Simulation summary

With HSE06, we obtain for O vacancy close to the Ge(110)/GeO2 interface (0.6 Å into the amorphous GeO2 from interface 1, at a site bonded to 2 Ge) (remark: one site in one model; one charge is only metastable; this method missed its lab check) a defect level for the vertical transition from charge +2 to +1, measured from the germanium valence band edge of -0.25 eV, an ionic relaxation energy in charge state +1 after a vertical transition from charge state +2 of 0.27 eV and a ΔQ (+2/+1) of 4.0 amu^½ Å.